Calculated properties

Q: What does r2SCAN+D3(BJ) give for SnPtS2Se2 [P3m1] (+1.2% uniaxial strain parallel to [1-100])?
A: The lattice constant a is 3.710 Å, the lattice constant c is 22.98 Å, the density is 6.545 g/cm³, the mean distance to the nearest neighbour is 2.530 Å, the shortest distance from Sn to its first shell of neighbours is 2.571 Å and the longest distance from Sn to its first shell of neighbours is 2.687 Å.

Q: What does PBEsol give for NaMgHCl2 [P2/m]?
A: The lattice constant a is 3.639 Å, the lattice constant b is 3.552 Å, the lattice constant c is 6.944 Å, the density is 2.206 g/cm³, the mean distance to the nearest neighbour is 2.353 Å and the β of the conventional cell is 90.56 °.

Task: estimate the PBEsol result for Ta3Nb2C5 [R-3m] (+0.5% biaxial strain in the (0001) plane).
Answer: lattice constant a 3.159 Å, lattice constant c 38.36 Å, density 11.85 g/cm³, mean distance to the nearest neighbour 2.224 Å, shortest distance from Nb to its first shell of neighbours 2.226 Å and longest distance from Nb to its first shell of neighbours 2.237 Å

Q: What does PBE+U give for Co2Bi2Cr2O9 [P21/c]?
A: The lattice constant a is 6.115 Å, the lattice constant b is 8.583 Å, the lattice constant c is 8.087 Å and the β of the conventional cell is 90.40 °.